Simulation summary

According to SCAN, ScAl2B5As8 in Cm (remark: doubtful: it includes the strain energy of another functional's geometry) has an E_form of -0.03 eV/atom. According to DFT-PBE, tetragonal Ba₂TiSnO₆ in P4/mmm, tetragonal has an E_form of -2.61 eV/atom. According to SevenNet-0 (machine-learned potential), LiAgCu in Imma has an E_form of -0.06 eV/atom. At the DFT (r2SCAN) level, tetragonal Li₂PbGeS₄ in P-42₁m, tetragonal shows an E_form of -0.68 eV/atom.